Compound & Case & Theory & Remark & Result \\
\hline
ring-opening step cyclo[CCCH2CH2CHCCH2CH]* -> CCH2CH2CHCCH2CHC* on the Ir(211) surface & - & optB88-vdW//rev-vdW-DF2 & not checked against measurements & Δ_rE for separately adsorbed species -0.09 eV \\
HfO2 (polar orthorhombic, Pca2_1) co-doped with Y on 12.5% and Ge on 6.25% of cation sites, with charge-compensating vacancies on 3.12% of the O sublattice & stress-free, one quasi-random Hf26Y4Ge2O62 cell & r2SCAN+rVV10 & - & effective coordination of Y atoms 6.8; average first-shell bond length of Y 2.280 Å; effective coordination of Hf atoms 6.4; average first-shell bond length of Hf 2.122 Å; effective coordination of Ge atoms 4.4; average first-shell bond length of Ge 1.826 Å \\
polar orthorhombic (Pca21) Hf0.5Zr0.5O2 with Ti on 6.25% of the cation sites & (001) film at -3% biaxial strain, one quasi-random Hf15Zr15Ti2O64 cell, uniform polarization reversal through the tetragonal structure & r2SCAN+rVV10 & - & mean anion displacement relative to the cations 0.628 Å; average dynamical charge per anion along the switching path -2.07 e \\
gas-phase dissociative electron attachment e⁻ + GaMe(OMe)2 → GaMe(OMe) + OCH3⁻ & - & ωB97M-V//ωB97X-D3(BJ) & not checked against measurements & thermochemical threshold E_th(0 K) 2.34 eV \\
gaseous AsH2(OiPr) & name: isopropoxyarsine & r2SCAN-D4//ωB97X-D3(BJ) & not checked against measurements & vertical ionisation energy (VIE) 9.54 eV \\
interstitial H near the interface of SiO2 on Si(001) under 1.5% biaxial compression & 5.7 Å into the amorphous SiO2 from interface 1, bonded to 1 O at charge +1, bonded to 1 Si at charge -1 & r2SCAN meta-GGA & one site in one model; one charge is only metastable; the same calculation in HSE06 missed its lab check & +1/0 trap level above the silicon valence band edge 1.17 eV; 0/-1 trap level above the silicon valence band edge -0.02 eV \\
wurtzite ZnO & vacancy on the Zn sublattice (V_Zn), net spin 3 μB at charge +1 and 2 μB at charge 0 & HSE06 hybrid DFT & other motions may carry the capture; the carrier moves to other atoms on the way, and a lower barrier may exist; such barriers missed their lab check, and real ones can be far lower & Marcus barrier for electron capture in charge state +1 1.08 eV \\
hydrolytic cleavage of the Si-O bond in aqueous Si(CH3)2(OH)-OSiH3 (a cluster representing a low-k OSG dielectric) & 3 further explicit waters, in pure water, associative path & PBE0-D3(BJ)/SMD//B3LYP-D4 & this method missed its lab check & ΔG‡ at 25 °C (maximum rise in G from the reactants or any prior minimum) 124.5 kJ mol⁻¹; log10 of the reaction rate per bond in 1/s from the Eyring equation for pure water at 25 °C -9.0 \\
an isolated pair of neutral Co and Cs atoms & lowest electronic state found, relative to the separate atoms & scalar-relativistic LDA & not checked against measurements & interaction potential at an internuclear distance of 0.3 Å 9024.3 eV; interaction potential at an internuclear distance of 0.35 Å 6062.6 eV; interaction potential at an internuclear distance of 0.4 Å 4250.3 eV; interaction potential at an internuclear distance of 0.45 Å 3020.8 eV; interaction potential at an internuclear distance of 0.5 Å 2151.7 eV; interaction potential at an internuclear distance of 0.6 Å 1162.5 eV \\
bare TiN(100) & reaction [C6H5N]H* + Mo(NtBu)2(NMe2)2 → [C6H5N]Mo(NtBu)2(NMe2)* + HNMe2 (Mo(NtBu)2(NMe2)2 = bis(tert-butylimido)bis(dimethylamido)molybdenum) at a full inhibitor layer of aniline (bound by aniline → C6H6N* + ½ H2; 4.5 per nm²), less one molecule per cell,, 1.78 nm² cell, gas at 10 Pa & transition-state theory on rev-vdW-DF2//r2SCAN+rVV10 & not checked against measurements; an unconfirmed saddle; with estimated vibrations & log10 of net reaction events per site per second at 150 °C, disregarding competing reactions -23.8; log10 of net reaction events per site per second at 250 °C, disregarding competing reactions -19.8; log10 of net reaction events per site per second at 350 °C, disregarding competing reactions -17.1 \\
the reaction Ru(C2H5)F4* + H* → RuF4* + C2H6* on Ru(0001) & - & rev-vdW-DF2 & this method missed its lab check; only an estimate, as no saddle converged & transition-state energy relative to the separately adsorbed reactants 1.01 eV \\
the reaction MoOI* → MoI* + O* on Mo(110) & - & optB88-vdW//rev-vdW-DF2 & this method puts whole depositions too far uphill & Δ_rE for separately adsorbed species -0.13 eV \\